crystal, space group, functional, remark, result
ZrVCl6, P-31c, Boltzmann equation in r2SCAN+U+rVV10, without scattering by spins, "lattice thermal conductivity along the least conductive direction at 300 K (BTE, r2SCAN+U) 0.69 W/(m·K); lattice thermal conductivity anisotropy ratio κ_max/κ_min at 300 K (dispersion-corrected r2SCAN+U) 4.22; r2SCAN+U BTE lattice thermal conductivity κ_lat at 300 K, averaged over x, y and z 2.16 W/(m·K)"
BaCoO2, P3121, Boltzmann equation in r2SCAN+U+rVV10, without scattering by spins, "lattice thermal conductivity along the least conductive direction at 300 K (BTE, r2SCAN+U) 2.57 W/(m·K); κ_L,max/κ_L,min at 300 K from the r²SCAN+U phonon BTE 1.13; average lattice thermal conductivity at 300 K (dispersion-corrected r2SCAN+U) 2.7 W/(m·K)"